Simulation summary

tetragonal Cr3PtV4 [P4/mmm] | r2SCAN | absorption cross section per unit volume of a small sphere in water from 400 to 700 nm 8.1 μm²/μm³ | absorption cross section per unit volume of a small sphere in water from 700 to 1350 nm 3.9 μm²/μm³
monoclinic As4Co3Mn [P2/m] | r2SCAN | nearest-neighbour Co–As distance 2.34 Å | nearest-neighbour Mn–As distance 2.55 Å
rhombohedral Cl6LaY [R-3] | HSE06 | calculated minimum vertical gap between the valence and conduction bands 6.11 eV | calculated electronic band gap E_g with SOC included 5.90 eV
rhombohedral AsLaOZn [R-3m] | r2SCAN | formation energy from the elements -2.06 eV atom⁻¹
monoclinic Ba2In2Sb3 [C2/m] | HSE06 | calculated electronic band gap E_g with SOC included 0.00 eV
orthorhombic Pt3Sn2 [Cmcm], 119Sn Mössbauer spectrum | r2SCAN | average isomer shift relative to CaSnO3 or SnO2 1.58 mm/s
tetragonal Co4YZn8 [I4/mmm] | r2SCAN | local magnetic moment on Co 1.55 μ_B
tetragonal CuPd6W [P4/mmm] | r2SCAN | incompressibility 201 GPa
hexagonal YZr3 [P63/mmc] | r2SCAN | Y 4d orbital occupancy per atom 2.2 | occupied Y 4d band center relative to the Fermi level -1.30 eV | Zr 4d orbital occupancy per atom 3.0 | occupied Zr 4d band center relative to the Fermi level -1.19 eV
orthorhombic cesium aluminum hydride | r2SCAN | formation energy from the elements -0.30 eV atom⁻¹ [lab value: CsAlH4 (phase not stated): formation enthalpy = -165 kJ/mol, or -0.285 eV/atom (298 K)]
hexagonal Ge3NTi5 [P63/mcm] | r2SCAN | formation energy from the elements -1.05 eV atom⁻¹
hexagonal CuGaIrMg3Y3 [P-6] | r2SCAN | rigidity modulus 31.7 GPa | tensile modulus 82.5 GPa | Poisson's coefficient ν 0.30 | mass density 5.68 g/cm^3 | bulk modulus under hydrostatic loading 69.1 GPa | A^U 0.89
monoclinic AuBi3Rh [P21/c] | r2SCAN+rVV10 | average net Bader charge per Rh atom -0.56 e | average net Bader charge per Au atom -0.65 e | average net Bader charge per Bi atom 0.40 e
orthorhombic CaGaIrLa [Amm2] | r2SCAN | elastic constant C44 29.5 GPa | elastic constant C55 28.1 GPa | elastic constant C66 33.0 GPa
orthorhombic Ca2MgPt2 [Immm] | r2SCAN (remark: metallic, and in good metals electrons carry most of the heat) | electronic heat conductivity λ_e at 300 K by the Wiedemann–Franz–Lorenz law 78 W/m-K | B/G 2.25 | longitudinal wave speed c_L 4.00 km s⁻¹ | shear sound velocity 2.11 km s⁻¹ | v_m 2.36 km s⁻¹ | T_Debye 251 K | κ_min 0.58 W/m-K
orthorhombic BiPd2 [Cmcm] | r2SCAN | formation energy from the elements -0.23 eV atom⁻¹